With DFT (r2SCAN), we obtain for V<sub>6</sub>GaAl<sub>5</sub> in #71 an elastic shear modulus of 79.4 GPa, an elastic modulus (E) of 193 GPa, a Poisson's ratio σ of 0.21, a theoretical density of 4.88 g cm⁻³, an incompressibility K of 110 GPa and an A<sub>U</sub> of 1.7.
With DFT (r2SCAN), we obtain for Sc<sub>3</sub>Cu<sub>4</sub>Si<sub>2</sub> in #189 an occupation n_3d per Sc atom of 1.9, an occupied Sc 3d band centre relative to E<sub>F</sub> of -1.97 eV, an occupation n_3d per Cu atom of 9.7, an occupied Cu 3d band centre relative to E<sub>F</sub> of -3.16 eV, an occupation n_3p per Si atom of 3.5 and an occupied Si 3p band centre relative to E<sub>F</sub> of -2.66 eV.
Calculations on Sn2O3 in R-3 with r2SCAN+rVV10 yield a conduction-band effective mass parallel to the ab plane of 0.82 m0 and an electron effective mass along the c axis of 2.3 m0.
Calculations on MgAlF<sub>6</sub> in #225 with DFT (r2SCAN) yield a magnesium electric field gradient (V<sub>zz</sub>) of 0.00 ×10²¹ V/m², an aluminum electric field gradient (V<sub>zz</sub>) of 0.00 ×10²¹ V/m², a fluorine electric field gradient (V<sub>zz</sub>) of 4.67 ×10²¹ V/m² and an asymmetry parameter η of the F EFG tensor of 0.00.